Task: estimate the HISS result for C on As's site with added H near the interface of Al2O3 on As-terminated In0.5Ga0.5As(001) (3.8 Å into the In0.5Ga0.5As from interface 1, the upper As-terminated (001) face of In0.5Ga0.5As against Al2O3) (remark: one site in one model; shallow levels aren't counted).
Answer: stable charge across the gap of In0.5Ga0.5As 0.00 e